First-principles data

rev-vdW-DF2 run on OH-terminated α-cristobalite SiO₂(101) with 4.9 single Si-OH groups per nm², band of the Si-O stretch of OH bonded to Hf and Si (one mode per cell) at the reacting site after the step Si-O-H* + HfCl4 → Si-O-HfCl3* + HCl (earlier: SiCl4 binds at O-H and loses Cl as HCl, then H2O replaces the grafted group's Cl with OH, releasing HCl (three times)), A_cell = 1.6 nm² (remark: not checked against measurements; the product may have lower forms) finished: infrared intensity per cell for polarization perpendicular to the surface = 66 km/mol